According to PBEsol, Sn3ScC3N (Pm, monoclinic) has a lowest optical phonon at the zone centre (negative if imaginary) of 91.42 cm⁻¹, a mean electronic relative permittivity of 9.116 and a long-wavelength refractive index (mean over directions) of 3.019.